When a neutral vacant O site in orthorhombic HfO$_3$Pb (Pbam) (under oxygen-rich conditions) is calculated with r²SCAN, the ΔE$_f$ is 5.33 eV. When a neutral vacant Se site in As$_2$Ca$_9$Se$_6$ (P-31m) (under selenium-rich conditions) is calculated with r²SCAN, the ΔE$_f$ is 4.80 eV. When a neutral vacant N site in CNTi$_2$ (R-3m) (under nitrogen-rich conditions) is calculated with r²SCAN, the ΔE$_f$ is 2.80 eV. We ran r2SCAN+rVV10 on a neutral vacant S site in Pb$_2$S$_3$Sr (C2/m) (under sulfur-rich conditions) and found that its ΔE$_f$ is 3.18 eV. When a neutral vacant Se site in AsCuGeSe (R3m) (under selenium-rich conditions) is calculated with r²SCAN, the ΔE$_f$ is 1.80 eV. When a neutral vacant Ni site in L10 NiPt (under nickel-rich conditions) is calculated with r²SCAN, the ΔE$_f$ is 1.06 eV. When a neutral Ra vacancy in RaAgBiTe3 (Cmcm) (Ra-rich) is calculated with r2SCAN+rVV10, the ΔE$_f$ is 5.82 eV. When a neutral vacant O site in IrO$_6$Os$_2$ (Pbcn) (under oxygen-rich conditions) is calculated with r²SCAN, the ΔE$_f$ is 3.54 eV.